Computed values

In the lab, bulk Na4SnS4 (tetragonal, second modification) shows a band gap of 3.25 eV. LDA gives a (001) slab of sodium tetrathiostannate (Na4SnS4) (P-421c) (10.4-Å-thick slab) a theoretical VBM–CBM gap of 2.0 eV. PBE gives Sr2HfSnO6 (P4/m) a volume per atom of 14 Å3/atom. HSE06@PBE gives the (100) surface of Al5P2As3 (Imm2) (4.0 Å film) a theoretical VBM–CBM gap of 2.8 eV. PBE gives delta-WN (P-6m2) an electronic density of states near the Fermi level (within about 0.2 eV) of 0.528 states/eV per atom and a mean magnitude of the group velocity on the Fermi surface of 6.934 10⁵ m/s.